AlCe5 in P6/mmm, No. 191 / r²SCAN / computed band gap: 0.00 eV
MnZn2Te3 in P3m1, No. 156 / r²SCAN+rVV10 / effective mass of holes in the a–b plane: 0.45 m0 / hole effective mass along [001]: 4.0 m0